First-principles data

At the r²SCAN+rVV10 level, AgHf2Se4 (P2/m) shows a ρ of 7.79 g/cm3, an energy relative to competing phases of 157 meV atom⁻¹, a cohesive energy of the solid of 5.07 eV atom⁻¹ and an electronic DOS g(EF) of 0.36 per eV per atom.

According to r²SCAN+rVV10, Ag2InAs (P2_1, monoclinic) has a net spin moment of 0.00 μB/atom.

At the r²SCAN+rVV10 level, Ag2MgSiTe4 (I-4, tetragonal) shows an incompressibility of 46 GPa.

At the r²SCAN+rVV10 level, ZrSnO3 (P2_1/c, monoclinic) shows a net spin moment of 0.00 μB/atom.

At the r2SCAN level, ThOsTa2O3 (Cmme) shows a net spin moment of 0.00 μB/atom.

According to r²SCAN+rVV10, InSn3Sb (C2/m) has a volume per atom of 35.0 Å3/atom.

At the r2SCAN level, YIn3O3 (P3, trigonal) shows a volume per atom of 18.0 Å3/atom.

According to r2SCAN, Zn3ScN3 (R-3m) has a ρ of 5.86 g/cm3, an energy relative to competing phases of 10 meV atom⁻¹ and a cohesive energy of the solid of 3.89 eV atom⁻¹.